the reaction RhCl(CO)2* + Si* → Rh(CO)2* + SiCl* on Rh(100) by harmonic transition-state theory on rev-vdW-DF2 (remark: this method missed its lab check on barriers; a lower path, on which other bonds change too, may exist) -> common logarithm of the rate constant of the forward reaction in s⁻¹ per site, at 200 °C and unit coverages 4.3, common logarithm of the rate constant of the forward reaction in s⁻¹ per site, at 300 °C and unit coverages 5.8, common logarithm of the rate constant of the forward reaction in s⁻¹ per site, at 400 °C and unit coverages 6.9, log10 of the backward rate constant in site⁻¹ s⁻¹ at 300 °C and unit coverages 3.5
the gas-phase abstraction Zn(C2H5)2 + NH2 → Zn(CH3CH)(C2H5) + NH3 by r2SCAN-D4//ωB97X-D3(BJ) -> ΔHr(T = 298 K) -53.7 kJ/mol
amorphous In-Ga oxide (In:Ga = 1:2), O atom (bonded to 1 In and 2 Ga; 3.69 Å from the defect) at interstitial H (charge +1; as a hydroxyl; nearest metals Ga at 2.3 Å, Ga at 2.4 Å, In at 2.8 Å, Ga at 3.0 Å and Ga at 3.0 Å) by DFT (r2SCAN) (remark: not checked against measurements; a learned potential made the glass; without the cell's charged background, about 0.2 eV higher per unit of positive charge; with the core hole its sign may differ) -> O 1s BE shift (initial state only) vs. mean O BE of the defect-free film -0.15 eV, initial-state O 1s core-level binding energy shift relative to the same atom in the defect-free structure 0.07 eV
(0001) face of beta-Si3N4 with surface densities of 6.0 nm⁻² F and 6.0 nm⁻² NH, F atom (bonded to Hf; one of 4 alike) of intact adsorbed HfF4, surface concentration Γ = 0.67 nm⁻² by PBEsol ΔSCF on r2SCAN+rVV10 geometries (remark: its lab check passed, but had no case like this) -> EB(F 1s) (adsorbate-free surface E_vac = 0, calibrated to one experimental line) 690.97 eV
Zn2SnO4 (P4122), with 6.25% of Zn replaced by Si (1.5 × 10^21 cm^-3), neutral dopants periodically arranged on sites of symmetry 2 with 4-fold oxygen coordination, undoped lattice constants from r2SCAN, SOC omitted by HSE06 on r2SCAN geometries (remark: this method missed its lab check; another form is close in energy, and other methods may prefer it) -> theoretical carrier-induced bandgap shift at matched electron density (undoped host, uniform neutralising background) -0.282 eV, optical gap widening in a charged cell of the undoped host with as many extra electrons and a uniform positive background 1.789 eV, optical effective mass for the same electron doping modelled by a uniform neutralising background instead of dopants 0.537 m0, unscreened ωp of the jellium-compensated pristine host at equal electron concentration 2.82 eV
step Ru(acac)* → Ru(CH3C(O)CHC(CH2)O)* + H* on a Ru(10-11) slab, acac: acetylacetonate by optB88-vdW//rev-vdW-DF2 (remark: the same calculation in rev-vdW-DF2 missed its lab check; close to its periodic image, so may depend on the cell's size) -> ETS − EIS, with the adsorbed reactant as initial state 0.34 eV
Tb-doped polar orthorhombic Hf0.5Zr0.5O2 (Pca2₁) with Tb on 6.25% of cation sites and charge-compensating vacancies on 1.56% of O sites, zero pressure, one Hf15Zr15Tb2O63 SQS by DFT (PBEsol) (remark: not checked against measurements; 4f levels left out) -> theoretical band-gap energy (counting any defect levels) 3.37 eV
NaCl-type AlN with 8.33% In and 8.33% Lu substitution on the cation sublattice, zero pressure, one Al40In4Lu4N48 SQS by DFT (r2SCAN) (remark: the same calculation in r2SCAN+rVV10 missed its lab check) -> ΔE relative to wurtzite 427.0 meV per formula unit